Calculated properties

When SiO2 (amorphous) is measured, the ionisation energy is 9.4 eV.
Q: What does LDA give for the (100) face of stishovite (silica) (t_film = 8.4 Å)?
A: The valence band maximum below the vacuum level is 8.8 eV.

Q: What does HSE06 give for a neutral Si interstitial in SnSi5C6 (P3m1) (48-atom cell) (remark: doubtful: the moment doesn't fit the electron count, so bands are partly filled on this k-mesh)?
A: The computed largest energy gap near the Fermi level is 0.334 eV, the computed energy separation between the highest filled and lowest empty states is 0.000 eV, the net μ_spin per cell is 1.499 μB and the max. atomic spin moment m_s is 0.516 μB.

Task: estimate the PBEsol result for the (001) face of WCoP (Pnma) (t_film = 10.0 Å).
Answer: mean density of states in a window of roughly ±0.2 eV centred on E_F 0.652 states/eV per atom

Task: estimate the HSE06@PBE result for the (11-20) face of Al2GaSb3 (P3m1) (t_film = 4.4 Å).
Answer: computed VBM–CBM gap 1.9 eV

Q: What does PET-OMat-S (machine-learned potential) give for ordered Sn0.6Si0.1Ge0.3 (Pm)?
A: The mean atomic volume is 31 Å^3/atom.

Q: What does LDA give for the point defect Pb(Ag) in Mo2BiAgO8 (I-4) (1 out of 4) (remark: doubtful)?
A: The net μ_spin per cell is 0.000 μB and the max. atomic spin moment m_s is 0.000 μB.

Q: What does PBE+D3 give for ordered AlAs0.75Sb0.25 (Pmm2)?
A: The electron effective mass m* is 0.20 m_0.

Q: What does HSEsol give for scandium aluminate (R3c)?
A: The computed largest energy gap near the Fermi level is 6.564 eV and the computed energy separation between the highest filled and lowest empty states is 6.564 eV.